Simulation summary

DFT-HSE06 predicts that bismuth at the gallium position in zinc-blende gallium antimonide in F4̄3m (atoms exchanged with reservoirs of the pure elements) (remark: an unsure finite-size correction; not checked against measurements) has a defect formation energy at mid-gap of 2.11 eV, a most stable charge state with the Fermi level at midgap of 1 e, a defect formation energy of the +2 charge state for E_F at the valence band edge of 1.59 eV, a defect formation energy of the +1 charge state for E_F at the valence band edge of 1.67 eV and a defect formation energy of the 0 charge state for E_F at the valence band edge of 2.17 eV. DFT-HSE06 gives an interstitial platinum atom in trigonal yttrium oxyfluoride (atoms exchanged with reservoirs of the pure elements) (remark: a lower state may be missing; a hybrid suits this metal reservoir poorly; not checked against measurements) a defect formation energy at mid-gap of 5.65 eV, a most stable charge state with the Fermi level at midgap of 0.00 e, a defect formation energy of the +4 charge state for E_F at the valence band edge of -4.09 eV, a defect formation energy of the +2 charge state for E_F at the valence band edge of -0.56 eV and a defect formation energy of the 0 charge state for E_F at the valence band edge of 5.65 eV. rev-vdW-DF2 with HSE06 band edges predicts that tellurium at the sulfur position in 1T-hafnium disulphide (atoms exchanged with reservoirs of the pure elements) (remark: not checked against measurements) has a defect formation energy at mid-gap of 1.33 eV and a most stable charge state with the Fermi level at midgap of 0.00 e. r2SCAN with HSE06 band edges gives Cd on Mg's site in MgAl2O4 spinel in Fd-3m (with the pure elements as reservoirs) (remark: not checked against measurements) a defect formation energy at mid-gap of 4.09 eV and a most stable charge state with the Fermi level at midgap of 0.00 e. DFT-HSE06 gives titanium at the zinc position in ordered Mg₀.₂₅Zn₀.₇₅Se in P4̄3m (ordered structure, atoms exchanged with the bulk elements) (remark: a hybrid suits this metal reservoir poorly; not checked against measurements) a defect formation energy at mid-gap of -0.47 eV, a most stable charge state with the Fermi level at midgap of 1 e, a defect formation energy of the +2 charge state for E_F at the valence band edge of -2.18 eV, a defect formation energy of the +1 charge state for E_F at the valence band edge of -1.79 eV and a defect formation energy of the 0 charge state for E_F at the valence band edge of -0.20 eV. r2SCAN with HSE06 band edges gives interstitial K in BN in F-43m (with the pure elements as reservoirs) (remark: a lower state may be missing; not converged with the cell's size; not checked against measurements) a defect formation energy at mid-gap of 23.07 eV and a most stable charge state with the Fermi level at midgap of 1 e. r2SCAN+rVV10 with HSE06 band edges gives Bi on Ga's site in GaAlSb2 in P-4m2 (an ordered alloy, with the pure elements as reservoirs) (remark: not checked against measurements) a defect formation energy at mid-gap of 1.70 eV and a most stable charge state with the Fermi level at midgap of 0.00 e. r2SCAN+rVV10 with HSE06 band edges gives carbon at the antimony position in ordered AlSb₀.₅As₀.₅ in P4̄m2 (ordered structure, atoms exchanged with the bulk elements) (remark: not checked against measurements) a defect formation energy at mid-gap of 1.35 eV and a most stable charge state with the Fermi level at midgap of -1 e. rev-vdW-DF2 with HSE06 band edges predicts that niobium at the antimony position in rhombohedral antimony(III) telluride in R3̄m (atoms exchanged with reservoirs of the pure elements) (remark: an unsure finite-size correction; not checked against measurements) has a defect formation energy at mid-gap of 0.25 eV and a most stable charge state with the Fermi level at midgap of 2 e. rev-vdW-DF2 with HSE06 band edges predicts that magnesium at the zinc position in zinc orthostannate (Zn₂SnO₄) in P4₁22 (substitutional 4a site bonded to 6 O, mean bond length at the site 2.13 Å, atoms exchanged with the pure elemental phases) (remark: not checked against measurements) has a defect formation energy at mid-gap of -2.94 eV and a most stable charge state with the Fermi level at midgap of 0.00 e. DFT-HSE06 predicts that barium at the zinc position in zinc-blende ZnS in F4̄3m (atoms exchanged with reservoirs of the pure elements) (remark: not checked against measurements) has a defect formation energy at mid-gap of -0.17 eV, a most stable charge state with the Fermi level at midgap of 0.00 e, a defect formation energy of the +2 charge state for E_F at the valence band edge of -0.59 eV, a defect formation energy of the +1 charge state for E_F at the valence band edge of -0.39 eV and a defect formation energy of the 0 charge state for E_F at the valence band edge of -0.17 eV. rev-vdW-DF2 with HSE06 band edges predicts that Ag on Zn's site in MgZn7Se8 in F-43m (an ordered alloy, on the 4b site with 4 Se neighbours at a mean 2.47 Å, with the pure elements as reservoirs) (remark: not checked against measurements) has a defect formation energy at mid-gap of 1.78 eV and a most stable charge state with the Fermi level at midgap of -1 e. rev-vdW-DF2 with HSE06 band edges gives chlorine at the phosphorus position in ordered In₀.₂₅Al₀.₇₅P in P4̄3m (ordered structure, atoms exchanged with the bulk elements) (remark: not checked against measurements) a defect formation energy at mid-gap of 0.60 eV and a most stable charge state with the Fermi level at midgap of 2 e. r2SCAN+rVV10 with HSE06 band edges predicts that oxygen at the tellurium position in sphalerite-type cadmium telluride (atoms exchanged with reservoirs of the pure elements) (remark: not checked against measurements) has a defect formation energy at mid-gap of -0.29 eV and a most stable charge state with the Fermi level at midgap of 0.00 e. rev-vdW-DF2 with HSE06 band edges gives I on As's site in In3AlAs4 in P-43m (an ordered alloy, with the pure elements as reservoirs) (remark: not converged with the cell's size; not checked against measurements) a defect formation energy at mid-gap of 0.65 eV and a most stable charge state with the Fermi level at midgap of 2 e. rev-vdW-DF2 with HSE06 band edges gives calcium at the barium position in tetragonal BTO (atoms exchanged with reservoirs of the pure elements) (remark: the perfect host is probably unstable at 0 K; not checked against measurements) a defect formation energy at mid-gap of 0.33 eV and a most stable charge state with the Fermi level at midgap of 0.00 e. r2SCAN with HSE06 band edges gives Er on Sr's site in Aurivillius-phase SrBi2Ta2O9 in Cmc21 (with the pure elements as reservoirs) (remark: the guest's 4f shell is frozen; not checked against measurements) a defect formation energy at mid-gap of -1.96 eV and a most stable charge state with the Fermi level at midgap of 1 e. DFT-HSE06 gives gold at the lead position in tetragonal PTO (atoms exchanged with reservoirs of the pure elements) (remark: not checked against measurements) a defect formation energy at mid-gap of 3.58 eV, a most stable charge state with the Fermi level at midgap of -1 e, a defect formation energy of the +1 charge state for E_F at the valence band edge of 2.51 eV and a defect formation energy of the -1 charge state for E_F at the valence band edge of 5.13 eV. rev-vdW-DF2 with HSE06 band edges gives an interstitial silicon atom in ordered Ga₀.₇₅Al₀.₂₅P in P4̄3m (ordered structure, atoms exchanged with the bulk elements) (remark: a lower state may be missing; the guest may have taken a host atom's site; not checked against measurements) a defect formation energy at mid-gap of 4.21 eV and a most stable charge state with the Fermi level at midgap of 0.00 e. rev-vdW-DF2 with HSE06 band edges predicts that an interstitial chromium atom in galena (lead(II) sulfide) in Fm3̄m (atoms exchanged with reservoirs of the pure elements) (remark: a lower state may be missing; not checked against measurements) has a defect formation energy at mid-gap of 1.55 eV and a most stable charge state with the Fermi level at midgap of 1 e. rev-vdW-DF2 with HSE06 band edges gives bromine at the nitrogen position in ordered Ga₀.₁₂₅Al₀.₈₇₅N in Cm (ordered alloy, Wyckoff position 4b coordinated by 3 Al and 1 Ga atoms at 1.90 Å on average, using elemental reservoirs) (remark: a lower state may be missing; not converged with the cell's size; not checked against measurements) a defect formation energy at mid-gap of 5.08 eV and a most stable charge state with the Fermi level at midgap of 2 e. r2SCAN+rVV10 with HSE06 band edges gives silicon at the tellurium position in tellurobismuthite (bismuth(III) telluride) (at the 6c position surrounded by 3 Bi and 2 Te atoms at 3.36 Å on average, taking μ from the elemental phases) (remark: not checked against measurements) a defect formation energy at mid-gap of 2.46 eV and a most stable charge state with the Fermi level at midgap of -2 e. rev-vdW-DF2 with HSE06 band edges gives lead at the boron position in cubic boron arsenide (atoms exchanged with reservoirs of the pure elements) (remark: not converged with the cell's size; not checked against measurements) a defect formation energy at mid-gap of 5.14 eV and a most stable charge state with the Fermi level at midgap of 1 e. rev-vdW-DF2 with HSE06 band edges predicts that vanadium at the aluminum position in ordered Sc₀.₁₂₅Al₀.₈₇₅N in Cm (atomically ordered alloy, substitution at the 2a Wyckoff site, 4 neighbouring N atoms, average site–N distance 1.91 Å, atoms exchanged with the pure elements) (remark: not checked against measurements) has a defect formation energy at mid-gap of 1.98 eV and a most stable charge state with the Fermi level at midgap of 1 e. DFT-HSE06 predicts that cerium at the aluminum position in ordered In₀.₁₂₅Al₀.₈₇₅N in Cm (atomically ordered alloy, substitution at the 2a Wyckoff site, 4 neighbouring N atoms, average site–N distance 1.91 Å, atoms exchanged with the pure elements) (remark: a hybrid suits this metal reservoir poorly; not checked against measurements) has a defect formation energy at mid-gap of 1.37 eV, a most stable charge state with the Fermi level at midgap of 0.00 e, a defect formation energy of the +1 charge state for E_F at the valence band edge of -0.88 eV and a defect formation energy of the 0 charge state for E_F at the valence band edge of 1.37 eV. DFT-HSE06 gives chromium at the aluminum position in ordered In₀.₂₅Al₀.₇₅As in P4̄3m (ordered structure, atoms exchanged with the bulk elements) (remark: a hybrid suits this metal reservoir poorly; not checked against measurements) a defect formation energy at mid-gap of 1.53 eV, a most stable charge state with the Fermi level at midgap of -1 e, a defect formation energy of the +1 charge state for E_F at the valence band edge of 1.57 eV, a defect formation energy of the 0 charge state for E_F at the valence band edge of 1.65 eV, a defect formation energy of the -1 charge state for E_F at the valence band edge of 2.60 eV and a defect formation energy of the -2 charge state for E_F at the valence band edge of 4.62 eV. rev-vdW-DF2 with HSE06 band edges gives Cr on Al's site in GaAl3P4 in P-43m (an ordered alloy, with the pure elements as reservoirs) (remark: not checked against measurements) a defect formation energy at mid-gap of 2.25 eV and a most stable charge state with the Fermi level at midgap of 0.00 e. rev-vdW-DF2 with HSE06 band edges predicts that barium at the niobium position in B-niobium(V) oxide in C2/c (atoms exchanged with reservoirs of the pure elements) (remark: not converged with the cell's size; not checked against measurements) has a defect formation energy at mid-gap of 5.72 eV and a most stable charge state with the Fermi level at midgap of -3 e. DFT-HSE06 predicts that Ag on Sr's site in cubic SrTiO3 in Pm-3m (with the pure elements as reservoirs) (remark: not checked against measurements) has a defect formation energy at mid-gap of 6.86 eV, a most stable charge state with the Fermi level at midgap of -1 e, a defect formation energy of the +3 charge state for E_F at the valence band edge of 5.91 eV and a defect formation energy of the -1 charge state for E_F at the valence band edge of 8.52 eV. r2SCAN with HSE06 band edges gives germanium at the phosphorus position in ordered In₀.₅Al₀.₅P in P4̄m2 (atoms exchanged with reservoirs of the pure elements) (remark: not checked against measurements) a defect formation energy at mid-gap of 1.71 eV and a most stable charge state with the Fermi level at midgap of -1 e. rev-vdW-DF2 with HSE06 band edges predicts that aluminum at the lanthanum position in cubic lanthana (at the 24d position, 6 × O at ⟨d⟩ = 2.45 Å, all Δμ = 0 relative to the elements) (remark: not checked against measurements) has a defect formation energy at mid-gap of 2.86 eV and a most stable charge state with the Fermi level at midgap of 0.00 e. rev-vdW-DF2 with HSE06 band edges predicts that an interstitial arsenic atom in orthorhombic antimony triselenide in Pnma (atoms exchanged with reservoirs of the pure elements) (remark: a lower state may be missing; not checked against measurements) has a defect formation energy at mid-gap of 1.09 eV and a most stable charge state with the Fermi level at midgap of 3 e.